Simulation summary

SrMgPd2Zn in I-4m2; DFT-LDA; density of states within about 0.2 eV of the Fermi level: 0.360 states/eV per atom
Cr2TaHfC4 in P2/m; r2SCAN meta-GGA (remark: not the ground state); density of states within about 0.2 eV of the Fermi level: 0.336 states/eV per atom; spin polarisation near the Fermi level: 56.94 %; shear modulus (Hill average): 188.8 GPa; Young's modulus (Hill average): 453.7 GPa; largest spin moment on one atom: 2.283 μB; Poisson's ratio (Hill average): 0.202